Simulation summary

Calculations on MgRh2S4 [Fd-3m] with MS2 yield a calculated electronic band gap of 1.5 eV. Calculations on PtNi2Ga [I-4m2] (at 2.5 GPa) with r2SCAN yield a density of states within about 0.2 eV of the Fermi energy of 1.234 states/eV per atom and a ⟨v$_{F}$⟩ of 2.230 10⁵ m/s. Calculations on BaNi2HfO6 [R-3c] with PBE+U yield a maximum spin magnetic moment on a single atom of 1.450 Bohr magnetons. With rev-vdW-DF2, we obtain for FeGeO2 [P4/nmm] (remark: not the ground state) a density of states within about 0.2 eV of the Fermi energy of 0.551 states/eV per atom, an electron spin polarization in an energy window around E$_{F}$ of -61.95 % and a maximum spin magnetic moment on a single atom of 3.048 Bohr magnetons. Calculations on MnP-type palladium monogermanide [No. 62] (under 7.5 GPa) with MS2 yield a calculated electronic band gap of 0.0 eV. With PBEsol, we obtain for Hg$_{5}$Se$_{4}$Te [No. 160] (+3% (0001) biaxial strain, out-of-plane dimension fixed) a calculated electronic band gap of 0.0 eV. With LAK, we obtain for La$_{3}$FeSn [No. 99] (remark: doubtful: it includes the strain energy of another functional's geometry) a formation energy of -0.1 eV/atom. Calculations on CdCN2 [R-3m] (-2.4% biaxial strain in the (0001) plane) with PBEsol yield a strain energy of 6.702 meV/atom and an avg. in-plane stress (+ = tension) of -3.351 GPa. With HSE06, we obtain for ScTi$_{5}$N$_{6}$ [No. 12] (under 4 GPa) a calculated electronic band gap of 0.0 eV. Calculations on TiAlTa$_{2}$O$_{8}$ [No. 82] with HSE06 yield a calculated electronic band gap of 1.9 eV. With r²SCAN+rVV10, we obtain for Sn$_{2}$PtSe$_{6}$ [No. 12] (ε$_{biax}$ = -1% in the (001) plane) an atomic volume of 25 Å3/atom. Calculations on PbZrSe$_{3}$ [No. 221] with SCAN+rVV10 yield a calculated electronic band gap of 0.3 eV. Calculations on Sr$_{2}$WAgO$_{6}$ [No. 12] with r²SCAN+rVV10 yield a density of states within about 0.2 eV of the Fermi energy of 0.291 states/eV per atom. Calculations on ThSi2-type BaGe2 [I41/amd] with LDA yield a calculated electronic band gap of 0.0 eV. In the lab, BaGe2 (orthorhombic, Pnma) shows a band gap of 1.0 eV. Calculations on Zn$_{6}$TiO$_{8}$ [No. 225] with HSE06 yield a formation energy of -1.8 eV/atom. Calculations on Mn$_{5}$Co$_{6}$Zn [No. 65] with PBEsol yield an atomic volume of 11 Å3/atom. Calculations on ZrPb$_{2}$ [No. 70] with rMS-RPBEl yield a density of states within about 0.4 eV of the Fermi energy of 0.626 states/eV per atom. With optB86b-vdW, we obtain for C3H6CrN2O6 [P21/m] a calculated electronic band gap of 1.3 eV. With vdW-DF-cx, we obtain for TaW$_{3}$SSe$_{7}$ [No. 156] (-0.5% axial strain in the [11$\bar{2}$0] direction) a density of states within about 0.4 eV of the Fermi energy of 0.200 states/eV per atom. With r2SCAN, we obtain for Ir3CuAl4 [P2/m] a calculated electronic band gap of 0.0 eV. Calculations on Ag$_{6}$Pd [No. 148] with GFN1-xTB (tight binding) yield an elastic stiffness c44 of 23.39 GPa, a Hill-averaged Poisson ratio of 0.395, a longitudinal sound velocity v$_{l}$ (polycrystalline) of 3.967 km/s, a polycrystalline transverse sound velocity of 1.655 km/s and a Debye characteristic temperature from elastic data of 210.9 K. Calculations on BaSr$_{2}$Ti$_{3}$O$_{9}$ [No. 164] (+2.4% axial strain in the [11$\bar{2}$0] direction) with HSE06 yield a calculated E$_{g}$ (direct) of 3.381 eV. With RPA@r²SCAN, we obtain for ZrCo2Sb2 [P-3m1] a formation energy of -0.2 eV/atom. With SCAN0, we obtain for BaSr$_{2}$CaSb$_{2}$O [No. 107] a calculated electronic band gap of 2.4 eV. Calculations on InSbSe$_{3}$ [No. 36] with rev-vdW-DF2 yield an atomic volume of 27 Å3/atom. Calculations on Cd$_{4}$BeS$_{5}$ [No. 119] with PET-MAD-S 1.6+D3(BJ) (machine-learned potential) (remark: without LO-TO splitting) yield an ω$_{max}$(Γ) of 531 cm-1. Calculations on Na$_{2}$SiSe$_{3}$ [No. 36] with SevenNet-0 (machine-learned potential) yield a G$_{VRH}$ of 7.37 GPa, an E$_{VRH}$ of 19.82 GPa, a Hill-averaged Poisson ratio of 0.344, a longitudinal sound velocity v$_{l}$ (polycrystalline) of 3.221 km/s, a polycrystalline transverse sound velocity of 1.570 km/s and a Debye characteristic temperature from elastic data of 171.3 K. With HSE06+BSE, we obtain for SnPbMg$_{2}$Se$_{2}$Te$_{2}$ [No. 156] (ε$_{biax}$ = -3% in the (0001) plane) a median of the optical transition energies of 3.794 eV. With HSE06+BSE, we obtain for BaZrSnO$_{5}$ [No. 15] an optical reflectivity at a wavelength of 589 nm of 11.81 % and a refractive index at 589 nm of 2.047. Calculations on Ga$_{2}$TeS [No. 160] (-1% axial strain in the [1$\bar{1}$00] direction) with PBEsol+D3(BJ) yield an atomic volume of 24 Å3/atom. Calculations on CuCrO2 [P63/mmc] (+1.5% biaxial strain in the (0001) plane, other dimensions held) with HSE06 yield a net spin moment of 0.8 μB/atom. With LDA, we obtain for Mo2S2SeTe [P3m1] (-3% biaxial strain in the (0001) plane) an orientationally averaged effective hole mass (harmonic average) of 1.622 m₀, a strain energy of 28.89 meV/atom and an avg. in-plane stress (+ = tension) of -8.412 GPa.